Cd4ZnS5, (010) film, about 10 Å thick ({110} on the underlying cubic axes), with Se for the outermost S
functional: HSEsol
theoretical VBM–CBM gap: 2.27 eV

Zn6HfSc2 [P6/mmm, No. 191], (10-10) facet, film thickness 12.9 Å
functional: DFT-HSE06
theoretical VBM–CBM gap: 0.00 eV

Mo2S3Te [P2/m, No. 10], 2D slab, 3 monolayers
functional: DFT (LDA)
theoretical VBM–CBM gap: 0.65 eV

La2IrRhB2N2 [P-4m2], (001) surface, 22.5 Å film
functional: DFT-r2SCAN
theoretical VBM–CBM gap: 0.00 eV

CaRh2Al2 [P4/mbm], (100) surface, 11.1 Å film
functional: BEEF-vdW
theoretical VBM–CBM gap: 0.00 eV

LiVSi2O6 [C2/c], (001) surface, 7.4 Å film
functional: DFT-HSE06
remark: doubtful
theoretical VBM–CBM gap: 0.51 eV

SnPb2SSe2 [Imm2, No. 44], (100) facet, film thickness 6.3 Å
functional: DFT-r2SCAN
theoretical VBM–CBM gap: 0.47 eV

VLaN2 [P3121, No. 152], (10-10) facet, film thickness 11.2 Å
functional: PBEsol+DMFT
theoretical VBM–CBM gap: 0.00 eV

Pt2HfMgSb2 [I-42d, No. 122]
functional: DFT-HSE06
theoretical VBM–CBM gap: 0.20 eV

CrPdO4 [I41md, No. 109], (100) facet, film thickness 9.5 Å
functional: HISS
remark: doubtful
theoretical VBM–CBM gap: 1.85 eV

NiCo5Fe6 [P-3m1, No. 164], (10-10) facet, film thickness 3.4 Å
functional: PBEsol+DMFT
theoretical VBM–CBM gap: 0.00 eV

Sr2Zn3O5, (010) film, about 8 Å thick (on the ordered crystal's own axes), with Cd for the outermost Zn
functional: DFT-HSE06
theoretical VBM–CBM gap: 2.54 eV

CrRb2Cl4 [I4/mmm, No. 139]
functional: DFT-PBEsol
theoretical VBM–CBM gap: 0.00 eV

AlGeTe3 [P-31m, No. 162]
functional: r2SCAN+D3(BJ)
theoretical VBM–CBM gap: 1.39 eV

Na2KP [Pmmn, No. 59], (100) facet, film thickness 14.7 Å
functional: DFT-HSE06
theoretical VBM–CBM gap: 0.67 eV

Cu3PS2Se2 [Fmm2, No. 42]
functional: DFT (LDA)
theoretical VBM–CBM gap: 0.41 eV

AlNi5Pt6 [C2/m, No. 12]
functional: BEEF-vdW
theoretical VBM–CBM gap: 0.00 eV

PdSrSb [P-6m2, No. 187], (11-20) facet, film thickness 4.5 Å
functional: DFT-HSE06
theoretical VBM–CBM gap: 0.00 eV

Zr4NS, (110)-oriented film, ~8 Å thick ({100} of the parent tetragonal lattice), outermost S replaced by Se
functional: DFT-r2SCAN
theoretical VBM–CBM gap: 0.00 eV

CuAgLa [C2/m, No. 12]
functional: DFT-HSE06
theoretical VBM–CBM gap: 0.00 eV

CaAlGaB2O7 [R3c]
functional: DD-PBE0
theoretical VBM–CBM gap: 8.30 eV

HfCs2BrCl4I [I4mm, No. 107]
functional: GW (G₀W₀@HSE06)
theoretical VBM–CBM gap: 5.83 eV

PtSbSe [P3m1, No. 156], (11-20) facet, film thickness 11.7 Å
functional: DFT-HSE06
theoretical VBM–CBM gap: 0.00 eV

Zr2Se3Te [Cc]
functional: r2SCAN+D3(BJ)
theoretical VBM–CBM gap: 0.25 eV

ZnPdAgMg [Pmmm, No. 47]
functional: DFT (LDA)
theoretical VBM–CBM gap: 0.00 eV

Ti2MoAu [Fm-3m]
functional: HISS
theoretical VBM–CBM gap: 0.00 eV

AlZnPtRu [F-43m, No. 216]
functional: DFT-HSE06
theoretical VBM–CBM gap: 0.00 eV

Sn2Ni4Sr4Si3Ge3 [Cm, No. 8]
functional: DFT-HSE06
theoretical VBM–CBM gap: 0.00 eV

Cu2CdSiS4 [Pmn21]
functional: TASK
theoretical VBM–CBM gap: 2.06 eV
measured: band gap = 2.45 eV (wurtz-stannite, 300 K, indirect)

MoMn2Al [P4/mmm], (110) surface, 8.3 Å film
functional: PBEsol+DMFT
theoretical VBM–CBM gap: 0.00 eV

In4Rh5Zr [P4/mmm, No. 123], (110) facet, film thickness 4.6 Å
functional: DFT-HSE06
theoretical VBM–CBM gap: 0.00 eV

AgS2 [Fmmm, No. 69], 2D slab, 1-layer
functional: HSE06+D3(BJ)
theoretical VBM–CBM gap: 0.95 eV